DFT results

According to r2SCAN, B-doped Si$_{3}$Ge (P-4m2, 1.56% of Ge sites substituted, 1.9×10²⁰ cm⁻³) (neutral dopants arranged periodically in an ordered alloy, fixed undoped r2SCAN cell, without spin-orbit interaction) (remark: not checked against measurements) has a dopant scattering strength for holes 0.08 eV from the band edge at scattering vector 0.40 Å⁻¹, as rms matrix element times cell volume of 58 eV Å³.

At the r2SCAN+rVV10 level, the reaction HfI4 → HfI3* + I* on non-crystalline Al$_{2}$O$_{3}$ with 7.2 surface OH groups per square nanometer (A = 1.11 nm² per cell) (remark: not checked against measurements; one patch of a glass that a learned potential made; other bonds change too; the slab has a lower form) shows a ΔE$_{rxn}$ (separated reactants → adsorbed products) of -2.16 eV.

According to a collision-limit estimate on ωB97M-V//PBE0-D3(BJ), the gas-phase reaction Mg(mmp)2 → Mg(mmp) + mmp (mmp: 1-methoxy-2-methyl-2-propoxo) (remark: not checked against measurements) has a maximum possible log10 k∞ at 200 °C, k∞ in s⁻¹ of -33.4, a maximum possible log10 k∞ at 300 °C, k∞ in s⁻¹ of -23.8 and a maximum possible log10 k∞ at 400 °C, k∞ in s⁻¹ of -17.1.

According to PBEsol, Ta solute substituting for Mo at the screw dislocation with Burgers vector 1/2⟨111⟩ in cubic Mo (Im$\bar{3}$m) (dislocation with b = 1/2⟨111⟩ lying along ⟨111⟩, defect–image distance 8.1 Å along the line) (remark: the same calculation in r2SCAN missed its lab check in other metals; only the best place tried, as it's hardly bound or is repelled) has a dislocation binding energy E$_{b}$ (E$_{b}$ > 0 means attraction) of 0.00 eV.

At the transition-state theory on r2SCAN+rVV10 level, the reaction FC6H4NH2 → C6H5FN* + H* (by C-H scission) on bare W(110) slab (1.13 nm² supercell, gas pressure 10 Pa) (remark: this method missed its lab check on sticking probabilities; assumes that the H is carried off; with estimated vibrations) shows a log10 of the net rate per site in s⁻¹ at 150 °C, for this reaction in the absence of competing ones of 3.8, a log10 of the net rate per site in s⁻¹ at 250 °C, for this reaction in the absence of competing ones of 4.3, a log10 of the net rate per site in s⁻¹ at 350 °C, for this reaction in the absence of competing ones of 4.3 and a log10 of the net rate per site in s⁻¹ at 450 °C, for this reaction in the absence of competing ones of 4.3.

At the LAK on r2SCAN geometries level, an O atom (bonded to 3 Ga; 3.67 Å from the defect) at interstitial H (charge -1; as a hydroxyl; nearest metals Ga at 2.4 Å, Ga at 2.4 Å, Ga at 2.4 Å, Ga at 2.5 Å and Ga at 2.8 Å) in amorphous In-Ga-Zn-O (In:Ga:Zn = 1:4:1) (remark: such values missed their lab check; a learned potential made the glass; it may ionize in a larger cell; metals trap two of the electrons, and in HSE06 such forms are almost never as stable as charge +1) shows a ¹⁷O NMR quadrupolar coupling parameter C_Q of 5.11 MHz.

At the PBEsol ΔSCF on HSE06 geometries level, an O atom (bonded to 2 Si at 1.59 to 1.60 Å with an angle of 168°; 1.5 Å from the defect's centre; 0.3 Å into the amorphous SiO2 from the interface) at a regular Si-Si bond with added H and Cl (charge 0; 1.0 Å into the Si from the interface) in a stack of SiO$_{2}$ film on the Si(001) substrate in model 2 (remark: atoms' shifts narrowly missed their lab check; one small model of the interface) shows a ΔBE(O 1s) vs. the interior mean of defect-free amorphous SiO$_{2}$ of -0.43 eV, an initial-state O 1s CLS vs. the mean line of the defect-free a-SiO$_{2}$ interior of 0.25 eV and a screening contribution to the O 1s binding-energy shift with respect to the average inside the a-SiO$_{2}$ without the defect of -0.68 eV.

According to r2SCAN, Cu substituting for Al at the Σ11 (113)[1-10] symmetric tilt grain boundary in L12 Al3Sc (substituting for Al 2.6 Å from the boundary plane, one solute atom per 1.11 nm²) (remark: not checked against measurements) has a segregation energy E$_{seg}$ (zero: solute substituting in bulk Al$_{3}$Sc, negative: bound) of 0.30 eV.

According to r2SCAN on HSE06 geometries, C incorporated on the N sublattice in sinoite (Si$_{2}$N$_{2}$O) (charge 0, spin 1/2, about C1 symmetry, nucleus: N with 3 Si at 1.72 to 1.73 Å, 2.82 Å from the atom with the most spin) (remark: in a test radical the isotropic part was over 25% off the all-electron value) has a ¹⁴N isotropic hyperfine coupling constant of 8.08 MHz and a dipolar hyperfine coupling T of ¹⁴N (A∥ = A$_{iso}$ + 2T) of 1.87 MHz.

At the HSE06 ΔSCF on r2SCAN geometries level, a Ga atom (neighbours O at 1.81, 1.85, 1.87 and 1.95 Å; nearest metal In at 2.96 Å) in amorphous In-Ga-Zn oxide (In:Ga:Zn = 3:1:1) (defect-free, quenched sample 4) (remark: not checked against measurements; a learned potential made the glass) shows a Ga 2p XPS binding energy shift vs. the mean over Ga atoms in the defect-free film of 0.51 eV.

According to optB88-vdW//rev-vdW-DF2, Al(C$_{2}$H$_{5}$)Cl* → AlCl* + C$_{2}$H$_{5}$* on Al/Co-terminated CoAl(110) (remark: the same calculation in rev-vdW-DF2 missed its lab check) has an activation energy from the adsorbed reactant of 0.40 eV.

According to r2SCAN+rVV10, a C atom (bonded to H, 2 C and Ir; C-C 1.43 to 1.44 Å, C-Ir 2.11 Å; one of 2 alike) of gaseous (1,3-cyclohexadiene)(methylcyclopentadienyl)iridium (Ir(MeCp)(chd)) (free molecule) has a length of the C–H bond of 1.08 Å.

At the r2SCAN-D4/SMD//B3LYP-D4 level, hydrolysis of SiF$_{3}$–OSi(OH)$_{3}$ (a cluster mimicking SiO$_{2}$) at the Si–O bond promoted by H$_{2}$SO$_{4}$(aq) (3 extra explicit H2O, [preassociated etchant] = 1 M, associative mechanism) (remark: this method missed its lab check; the vibrations don't confirm a saddle) shows a ΔG‡ of TS4 (Si–O bond scission) measured from the separated reactants at 25 °C of 39.5 kJ/mol.

At the LDA level, perovskite-type SrHfO$_{3}$ in which magnesium replaces 1 of the strontium atoms in 8 formula units (stress-free, space group Pm, pseudocubic axes a ≤ b ≤ c) (remark: not checked against measurements; includes local shifts around the defects) shows a mean polar off-centring of hafnium along the a axis of 0.026 Å, a b component of the average Hf polar displacement of 0.000 Å, an average polar displacement of Hf along c of 0.053 Å and an ionic polarisation (point-charge model, formal valences) of 14.3 μC/cm².

According to ωB97M-V/SMD//B3LYP-D4, HF-induced splitting of GeH$_{3}$-SiH$_{3}$ (SiGe model cluster) at its Ge–Si bond under aqueous conditions (1 M etchant, +3 explicit H2O, direct reaction, no adduct formed) (remark: this method missed its lab check; ωB97M-V's barriers for Ge and SiGe are far above those from measured etch rates) has a Gibbs free energy barrier at 25 °C (largest rise from the reactants or any preceding minimum) of 169.6 kJ/mol, a log10(k$_{Eyring}$/s⁻¹) per bond at 25 °C with 1 mol/L etchant of -16.9 and a log_10 of the second-order transition-state theory rate constant per bond in M⁻¹ s⁻¹ (25 °C, dilute limit) of -16.9.

At the r2SCAN+rVV10 level, Si(OEt)4 adsorbed on bare Co(0001) (molecular adsorption, coverage 0.68 nm⁻²) shows an E$_{def}$(surface) of 0.17 eV, an adsorbate strain energy (distortion/interaction analysis) of 0.28 eV, an interaction energy of the deformed adsorbate and surface of -2.07 eV and an E$_{c}$^nl contribution to E$_{ads}$ of -0.95 eV.